Computed values

According to BEEF-vdW, a gold-for-zinc substitution (Au_Zn) in Ba2ZnAl2 in C2/m (sublattice concentration 1/7) (remark: doubtful: it includes the strain energy of another functional's geometry) has a substitution energy E_sub of -0.83 eV.

At the r²SCAN level, ordered Mg0.5Cd0.5Se0.75Te0.25 in C2 shows a calculated largest gap near EF of 1.982 eV and a calculated energy gap between occupied and unoccupied states of 1.982 eV.

According to GGA-PBEsol, an indium-for-niobium substitution (In_Nb) in NbTe4 in C2/c (sublattice concentration 1/6) has an a-axis length of 9.219 Å, a b of 9.193 Å, a unit cell dimension c of 6.927 Å, a mean dopant–neighbour distance over the 8 closest atoms of 3.054 Å and a relative change in volume per atom of 2.445 %.

At the MACE-MPA-0 (machine-learned potential) level, an ordered Sr0.5Ca0.5TiO3(100) slab in I-42m (5.4 Å thick film) shows a surface energy γ of 0.75 J/m^2.

At the SOGGA level, a fluorine-for-oxygen substitution (F_O) in Eu2OI2 in Ibam (sublattice concentration 1/6) (remark: doubtful) shows a total spin magnetic moment of the cell of 84.67 Bohr magnetons and a maximum local spin moment of 6.673 Bohr magnetons.

According to rMS-RPBEl, the neutral lanthanum self-interstitial (La_i) in La2Te5 in Cmcm (supercell of 28 atoms, under lanthanum-rich conditions) (remark: doubtful: it includes the strain energy of another functional's geometry) has a formation enthalpy of 1.91 eV.

According to HSE, an Al2MoO6(001) slab in P42/mnm (8.6 Å thick film) has a calculated bandgap of 3.01 eV.

According to PET-OMat-S+D3(BJ) (machine-learned potential), Ga4Se3S in Pmc21 has a lowest Γ-point phonon frequency excluding acoustic modes (imaginary reported as negative) of 19.11 1/cm.

According to SevenNet-0 (machine-learned potential), FeNi6 in Immm has a GH of 64.79 GPa, a modulus of elasticity (Hill average) of 174.0 GPa, a ν_VRH of 0.343, a longitudinal sound velocity vl (polycrystalline) of 5.509 km/s, a transverse wave speed cT in a polycrystalline solid of 2.696 km/s and a Debye temperature derived from elastic moduli of 407.1 K.

At the r2SCAN+SOC level, a SrCu2As2(100) slab in P4/nmm (4.2 Å thick film) (remark: doubtful: it includes the strain energy of another functional's geometry) shows a surface energy γ of 0.72 J/m^2.

At the TM level, Ta2NbVW2Mo2 in Cmcm (remark: doubtful: it includes the strain energy of another functional's geometry) shows an excess enthalpy over a mechanical mixture of Cmmm TaNbWMo and Cmmm TaVWMo of 11.73 meV per atom.

At the HSE level, the (010) surface of Pb5STe4 in C2/m (9.0 Å film) shows a calculated direct band gap of 1.439 eV.